Calculated properties

Q: What does sX-LDA give for Sn incorporated on the Si sublattice (9-fold site) in LaPd<sub>6</sub>Si<sub>4</sub> in P-6m2 (1 out of 12)?
A: The density of states N(E) averaged over approximately E<sub>F</sub> ± 0.4 eV is 0.403 states/eV per atom.

Task: estimate the DFT (PBEsol) result for CsAlCl<sub>4</sub>(100) in Pnma (thickness t = 17.5 Å).
Answer: ionization potential (IP) 6.94 eV